crystal; symmetry; functional; result
orthorhombic erbium pentaphosphate; -; r²SCAN; "electron effective mass along [010] 0.51 mₑ; effective electron mass in the c direction 0.55 mₑ; electron effective mass along a 0.57 mₑ"
monoclinic TlAg2PbF8; P2/m, No. 10; HSE; largest unsigned sphere-projected magnetic moment among silver sites 0.34 Bohr magnetons
monoclinic CaScAlSiO6; C2, No. 5; r²SCAN; "O 2p orbital occupancy per atom 5.2; mean energy of the filled oxygen 2p states measured from the valence band edge -2.30 eV"
RaBiO2Br; Cmcm; r2SCAN+rVV10; "closest Bi–O contact distance 2.20 Å; closest Ra–O contact distance 2.74 Å; closest Ra–Br contact distance 3.42 Å"